1. non-crystalline InGaZnO4, In atom (bonded to 7 O at 2.08 to 2.61 Å), defect-free, quenched sample 7: HSE06 on r²SCAN geometries (remark: such values missed their lab check, which had only other elements; a learned potential made the glass) ¹¹⁵In NQCC (C_Q) 281 MHz